DFT results

We ran DFT-r2SCAN on the point defect As_Al in CsCl-type cobalt aluminide (1 in 16) and found that its density of states N(E) averaged over approximately EF ± 0.4 eV is 0.393 states/eV per atom, its near-EF spin polarization is 53.33 %, its total magnetic moment per cell is 4.675 Bohr magnetons and its maximum atom-resolved spin moment is 0.416 Bohr magnetons.

When the (110) surface of Mn4CuAl5 (P4/mmm) (7.8 Å film) is calculated with DFT-HSE06 (remark: doubtful: it includes the strain energy of another functional's geometry), the surface energy γ is 1.35 J/m2.

We ran TPSS on the point defect Va_Ga⁰ (next to 1 N) in Ga2AlN2P (P3m1) (24-atom cell, from the pure elements) (remark: doubtful: it includes the strain energy of another functional's geometry) and found that its defect formation enthalpy ΔHf is 0.74 eV.

When the point defect Sn_P (site 2 of 3) in In4Al2P3As3 (Pmm2) (1 in 6) is calculated with MS-B86bl (remark: doubtful: it includes the strain energy of another functional's geometry), the substitution energy is 1.99 eV.

We ran DFT-r2SCAN on the (010) surface of La2PdIn2 (C2/m) (8.0 Å film) and found that its surface energy γ is 0.91 J/m2.

We ran DFT-r2SCAN on the point defect Mg_In in Ag5In (R32) (1 in 4) and found that its length of lattice vector a is 5.063 Å, its unit cell dimension c is 14.44 Å, its mean dopant–neighbour distance over the 12 closest atoms is 2.909 Å and its atomic volume change ΔΩ/Ω0 is -0.755 %.

When a (010) slab of AgMnO4 (silver permanganate) (P2_1/c) (12.5 Å film) is calculated with HSE12s, the ionization energy is 7.42 eV.

When Cs3H2F (I4/mmm) is calculated with DFT-r2SCAN, the directionally averaged hole effective mass (harmonic mean) is 0.938 m_e.

When a (110) film of CoGaGe (about 10 Å thick (on the ordered crystal's own axes), with Fe for the outermost Co) is calculated with DFT (LDA), the density of states N(E) averaged over approximately EF ± 0.2 eV is 0.809 states/eV per atom, the near-EF spin polarization is -26.67 % and the maximum atom-resolved spin moment is 1.329 Bohr magnetons.

When the point defect Li_Ga in Sc2ZnGa (P4/mmm) (1 in 8) is calculated with DFT-r2SCAN, the length of lattice vector a is 4.720 Å, the unit cell dimension c is 3.341 Å, the mean dopant–neighbour distance over the 8 closest atoms is 2.911 Å and the atomic volume change ΔΩ/Ω0 is 0.636 %.

We ran optB86b-vdW on Ca6Ta6W2N15Cl (R3m) and found that its density of states N(E) averaged over approximately EF ± 0.4 eV is 0.391 states/eV per atom.

We ran OFR2 on the point defect Mg_Rh⁰ (next to 2 In and 6 Mg) in Mg2Rh3In (Cmmm) (54-atom cell, from the pure elements) (remark: doubtful: it includes the strain energy of another functional's geometry) and found that its defect formation enthalpy ΔHf is 0.09 eV.

We ran mBEEF on ScAg2In (Fm-3m) and found that its density of states N(E) averaged over approximately EF ± 0.4 eV is 0.368 states/eV per atom.

When a 2D sheet of Bi4Sb2SeTe8 is calculated with DFT-r2SCAN, the ionization energy is 5.37 eV.

When the point defect O_i⁰ in ordered In0.5Ga0.375Al0.125Sb (Cm) (32-atom cell, from the pure elements) is calculated with DFT-HSE06 (remark: doubtful: it includes the strain energy of another functional's geometry), the defect formation enthalpy ΔHf is -2.17 eV.

We ran DFT-r2SCAN on ordered Cd0.25Hg0.75S0.5Se0.25Te0.25 (Amm2) and found that its crystal density is 7.015 g cm⁻³, its average nearest-neighbor distance is 2.620 Å, its length of lattice vector a is 4.354 Å, its b-axis length is 8.705 Å, its unit cell dimension c is 12.30 Å and its average distance between Cd and its 4 nearest neighbours is 2.668 Å.

We ran DFT-PBEsol on Sc3SbSe2 (C2/c) and found that its θD from the mean sound velocity is 345.4 K.

We ran DFT-r2SCAN on the point defect Va_Ni⁰ (next to 6 Ir and 6 Ni) in Ir4Ni5 (I4/mmm) (27-atom cell) and found that its density of states N(E) averaged over approximately EF ± 0.4 eV is 1.358 states/eV per atom.

When a (110) slab of LaTa2Fe3 (P4/mmm) (6.4 Å film) is calculated with DFT-PBEsol, the computed energy band gap is 0.00 eV.

We ran DFT-PBEsol on a (10-11) slab of Pd3Sn4 (R-3m) (3.7 Å film) and found that its E_vac − EF is 4.31 eV.

When the point defect P_O (site 3 of 4) in LiHZnCO4 (Pmn2_1) (1 in 16) is calculated with DFT-r2SCAN, the total magnetic moment per cell is 1 Bohr magnetons and the maximum atom-resolved spin moment is 0.264 Bohr magnetons.

When the point defect Hg_Al (next to 5 Al, 2 Rh and 2 Ti) in Ti2RhCuAl8 (P4/mmm) (1 in 16) is calculated with DFT-r2SCAN, the length of lattice vector a is 4.169 Å, the unit cell dimension c is 12.42 Å, the mean dopant–neighbour distance over the 9 closest atoms is 2.872 Å and the atomic volume change ΔΩ/Ω0 is 1.033 %.

When the (110) surface of YScN2 (I41/amd) (13.3 Å film) is calculated with DFT-HSE06, the average nearest-neighbor distance is 2.197 Å, the slab thickness between the outermost nuclei is 11.64 Å and the minimum interatomic distance is 2.092 Å.

When Br substituting for S (6-fold site) in CsAgS3 (C2/c) (1 in 24) is calculated with DFT-HSE06, the computed widest band gap in the vicinity of the Fermi level is 2.189 eV and the computed HOMO-LUMO energy gap ΔEHL is 0.000 eV.

When the point defect Ag_i⁰ in Ba3Pd2Ag7 (C2/m) (36-atom cell) is calculated with DFT-PBEsol, the density of states N(E) averaged over approximately EF ± 0.4 eV is 0.460 states/eV per atom.

When a (100) slab of Fe6Ga2Al (C2/m) (5.9 Å film) is calculated with DFT-PBEsol, the surface energy γ is 2.17 J/m2.

When the (100) surface of LaPdGe2Si (I4mm) (11.1 Å film) is calculated with PET-OMAD-S (machine-learned potential), the surface energy γ is 0.78 J/m2.

We ran DFT-HSE06 on Ag4Cu (Cmcm) and found that its density of states N(E) averaged over approximately EF ± 0.2 eV is 0.221 states/eV per atom.

We ran DFT-r2SCAN on YNi4As2 (P42/mnm) and found that its density of states N(E) averaged over approximately EF ± 0.4 eV is 0.739 states/eV per atom.

We ran optB86b-vdW on Mo3S2SeTe3 (Cm) and found that its computed energy band gap is 0.71 eV.

We ran Stillinger-Weber (force field) on Cd2HgS2Se (Imm2) and found that its mean atomic volume is 25.9 Å3/atom.

We ran MS0 on CaCu4Sb2 (P42/mnm) (remark: doubtful: it includes the strain energy of another functional's geometry) and found that its formation enthalpy is -0.25 eV atom⁻¹.